DFT results

wurtzite CdSe (P63mc), interstitial H
functional: a hydrogen-like model (on r²SCAN's band mass)
remark: a hydrogen-like estimate
donor CTL below the CB minimum: 0.02 eV
depth ΔE of the deepest defect level from the closer of Ec and Ev: 0.02 eV

alpha-Y2Si2O7 (P-1), interstitial S
functional: r²SCAN, against HSE06's band edges
donor CTL below the CB minimum: 4.22 eV
energy of the defect's acceptor level (E_VBM = 0): 3.56 eV
depth ΔE of the deepest defect level from the closer of Ec and Ev: 2.98 eV

Sr3Ga2O6 (I4/mmm, No. 139), Mn substituting for Ga (Mn_Ga)
functional: r²SCAN, against HSE06's band edges
donor CTL below the CB minimum: 1.24 eV
depth ΔE of the deepest defect level from the closer of Ec and Ev: 1.24 eV

Hg2CdTe2Se (Cmc21, No. 36), interstitial Na (Na_i)
functional: a hydrogen-like model (on r²SCAN+rVV10's band mass)
remark: a hydrogen-like estimate
donor CTL below the CB minimum: 0.00 eV
depth ΔE of the deepest defect level from the closer of Ec and Ev: 0.00 eV

Ba2Bi2O5 (P21/c, No. 14), interstitial Co (Co_i)
functional: r²SCAN, against HSE06's band edges
donor CTL below the CB minimum: 0.34 eV
energy of the defect's acceptor level (E_VBM = 0): 2.92 eV
depth ΔE of the deepest defect level from the closer of Ec and Ev: 1.02 eV

Ga2Al4O9 (P-3c1, No. 165), O interstitial (O_i)
functional: r²SCAN, against HSE06's band edges
donor CTL below the CB minimum: 5.06 eV
energy of the defect's acceptor level (E_VBM = 0): 3.94 eV
depth ΔE of the deepest defect level from the closer of Ec and Ev: 2.68 eV

Ag2HgGeTeS3 (Cm, No. 8), interstitial F (F_i)
functional: r²SCAN+rVV10, against HSE06's band edges
donor CTL below the CB minimum: 0.66 eV
energy of the defect's acceptor level (E_VBM = 0): 0.14 eV
depth ΔE of the deepest defect level from the closer of Ec and Ev: 0.14 eV

Cu2GaAlS4 (I-4, No. 82), interstitial Co (Co_i)
functional: r²SCAN, against HSE06's band edges
donor CTL below the CB minimum: 1.20 eV
energy of the defect's acceptor level (E_VBM = 0): 2.34 eV
depth ΔE of the deepest defect level from the closer of Ec and Ev: 1.20 eV

YAl2N3 (Cmc21, No. 36), interstitial As (As_i)
functional: r²SCAN, against HSE06's band edges
donor CTL below the CB minimum: 1.09 eV
energy of the defect's acceptor level (E_VBM = 0): 2.30 eV
depth ΔE of the deepest defect level from the closer of Ec and Ev: 1.19 eV

Cu2MoO4 (Fddd, No. 70), interstitial Na (Na_i)
functional: r²SCAN, against HSE06's band edges
donor CTL below the CB minimum: 0.95 eV
energy of the defect's acceptor level (E_VBM = 0): 1.88 eV
depth ΔE of the deepest defect level from the closer of Ec and Ev: 0.95 eV

barium trimolybdate (P21/c, No. 14), Ti substituting for Mo (Ti_Mo)
functional: r²SCAN, against HSE06's band edges
donor CTL below the CB minimum: 1.54 eV
energy of the defect's acceptor level (E_VBM = 0): 2.32 eV
depth ΔE of the deepest defect level from the closer of Ec and Ev: 1.54 eV

Zn2SiO4 (I-42d), N on O's site
functional: r²SCAN, against HSE06's band edges
donor CTL below the CB minimum: 3.73 eV
depth of the deepest nitrogen defect level: 1.67 eV
energy of the defect's acceptor level (E_VBM = 0): 3.07 eV

Cd2Si2As3P (C2), interstitial Ni
functional: r²SCAN, against HSE06's band edges
donor CTL below the CB minimum: 1.61 eV
depth ΔE of the deepest defect level from the closer of Ec and Ev: 0.11 eV

ordered Hf0.75Ti0.25O2 (I-42m, No. 121), Bi substituting for Ti (Bi_Ti)
functional: r²SCAN, against HSE06's band edges
donor CTL below the CB minimum: 2.80 eV
energy of the defect's acceptor level (E_VBM = 0): 2.35 eV
depth ΔE of the deepest defect level from the closer of Ec and Ev: 2.35 eV
defect luminescence band maximum: 1.70 eV
classical capture barrier: 0.68 eV

B4C (Cm), interstitial Ni
functional: r²SCAN, against HSE06's band edges
donor CTL below the CB minimum: 2.70 eV
energy of the defect's acceptor level (E_VBM = 0): 3.75 eV
depth ΔE of the deepest defect level from the closer of Ec and Ev: 1.10 eV

LTA-type zeolite silicon(IV) oxide, O monovacancy (V_O)
functional: r²SCAN, against HSE06's band edges
donor CTL below the CB minimum: 6.16 eV
depth ΔE of the deepest defect level from the closer of Ec and Ev: 1.22 eV

Zn2TaN3 (Cmc21), interstitial Li
functional: r²SCAN, against HSE06's band edges
donor CTL below the CB minimum: 0.27 eV
depth ΔE of the deepest defect level from the closer of Ec and Ev: 0.27 eV

orthorhombic perovskite lanthanum gallium oxide, interstitial Cu (Cu_i)
functional: r²SCAN, against HSE06's band edges
donor CTL below the CB minimum: 0.83 eV
energy of the defect's acceptor level (E_VBM = 0): 4.58 eV
depth ΔE of the deepest defect level from the closer of Ec and Ev: 2.12 eV

LaYO2(O2) (Cm), As on O's site
functional: r²SCAN, against HSE06's band edges
donor CTL below the CB minimum: 3.33 eV
energy of the defect's acceptor level (E_VBM = 0): 5.07 eV
depth ΔE of the deepest defect level from the closer of Ec and Ev: 2.19 eV

α-aluminum(III) oxide (R-3c, No. 167), Cu substituting for Al (Cu_Al)
functional: r²SCAN, against HSE06's band edges
donor CTL below the CB minimum: 7.05 eV
energy of the defect's acceptor level (E_VBM = 0): 3.21 eV
depth ΔE of the deepest defect level from the closer of Ec and Ev: 3.21 eV
defect luminescence band maximum: 3.82 eV
classical capture barrier: 3.43 eV

MgCdSi2P4 (I-4, No. 82), Ag substituting for Cd (Ag_Cd)
functional: r²SCAN, against HSE06's band edges
donor CTL below the CB minimum: 1.85 eV
energy of the defect's acceptor level (E_VBM = 0): 0.79 eV
depth ΔE of the deepest defect level from the closer of Ec and Ev: 0.79 eV
defect luminescence band maximum: 1.20 eV
classical capture barrier: 2.77 eV

yttrium orthoscandate (Ibca, No. 73), interstitial Cu (Cu_i)
functional: r²SCAN, against HSE06's band edges
donor CTL below the CB minimum: 0.99 eV
energy of the defect's acceptor level (E_VBM = 0): 4.62 eV
depth ΔE of the deepest defect level from the closer of Ec and Ev: 1.61 eV

SiSeS (P21/c, No. 14), interstitial K (K_i)
functional: r²SCAN+rVV10, against HSE06's band edges
donor CTL below the CB minimum: 0.78 eV
energy of the defect's acceptor level (E_VBM = 0): 2.92 eV
depth ΔE of the deepest defect level from the closer of Ec and Ev: 0.78 eV

TbCuW2O8 (P-1), interstitial Co
functional: r²SCAN, against HSE06's band edges
remark: 4f levels left out
donor CTL below the CB minimum: 0.47 eV
energy of the defect's acceptor level (E_VBM = 0): 2.28 eV
depth ΔE of the deepest defect level from the closer of Ec and Ev: 0.48 eV